Computed values

* RhCuAl2 (P4/mmm): PBEsol average DOS within approximately ±0.2 eV of the Fermi level 0.295 states/eV per atom, mean Fermi speed 7.153 10⁵ m/s
* Li2BC2 (I4/mmm): PBE average DOS within approximately ±0.2 eV of the Fermi level 0.285 states/eV per atom
* NbWS4, sheet, -2% uniaxial strain in its plane, at right angles to a shortest lattice vector: LDA average DOS within approximately ±0.2 eV of the Fermi level 0.476 states/eV per atom
* InNi3 (Pmmm), on the lattice of PdNi3: PBEsol average DOS within approximately ±0.2 eV of the Fermi level 0.948 states/eV per atom, mean Fermi speed 2.723 10⁵ m/s
* BaCdAlSi2 (P3m1): PBE average DOS within approximately ±0.2 eV of the Fermi level 0.467 states/eV per atom
* α-Sn (Fd-3m), -1% biaxial strain parallel to (111): r2SCAN average DOS within approximately ±0.2 eV of the Fermi level 0.018 states/eV per atom
* Nb2CGe (R-3m), in the unit cell of Nb2CSi: LDA average DOS within approximately ±0.2 eV of the Fermi level 0.563 states/eV per atom, mean Fermi speed 4.784 10⁵ m/s
* NiSi2 (Fm-3m), -1% uniaxial strain along [110]: LDA average DOS within approximately ±0.2 eV of the Fermi level 0.294 states/eV per atom, mean Fermi speed 6.689 10⁵ m/s
* Fe3PdN (Pm-3m), +3% biaxial strain parallel to (001): PBE average DOS within approximately ±0.2 eV of the Fermi level 0.845 states/eV per atom, spin polarization around the Fermi energy -63.27 %, largest atomic spin magnetic moment 2.607 Bohr magnetons
* LiCu2 (P-3m1): WC average DOS within approximately ±0.2 eV of the Fermi level 0.289 states/eV per atom, mean Fermi speed 9.394 10⁵ m/s
* PtAg3 (Cmmm): RPBE+SOC average DOS within approximately ±0.2 eV of the Fermi level 0.319 states/eV per atom, mean Fermi speed 7.690 10⁵ m/s
* Sr2CuBiO6 (Fm-3m): PBEsol average DOS within approximately ±0.2 eV of the Fermi level 0.261 states/eV per atom